Within r2SCAN, Li2PtP in R3m is found to have a resistivity ρ at 300 K of 19.6 μΩ cm.